{"compound": "α-cristobalite SiO2(101) with 4.9 single silanols per nm²", "system": "band of the bend of OH bonded to Si (mixed with the motion of the slab's own bonds; one mode per cell) at the reacting site before the step O-HfCl3* + H2 → O-HfHCl2* + HCl (earlier: HfCl4 binds at O-H and loses Cl as HCl), 1.6 nm² cell", "method": "DFT (PBEsol)", "remark": "not checked against measurements; less sure, as it couples to atoms that were held; rough, from few k-points", "infrared intensity (per cell, summed over both in-plane directions) [km/mol]": 370}